DFT results

Q: What does DFT-r2SCAN give for a Ga atom (bonded to 5 O; 3.27 Å from the defect) at interstitial H (charge -1; as H on metal; nearest metals Zn at 1.7 Å, Zn at 1.7 Å, In at 2.6 Å, Ga at 3.3 Å and Zn at 3.3 Å) in amorphous InGaZnO4 (remark: such values missed their lab check; a learned potential made the glass; usually not the lowest form at this charge)?
A: The C_Q (e²qQ/h) of ⁷¹Ga is 13.4 MHz and the EFG asymmetry parameter η is 0.42.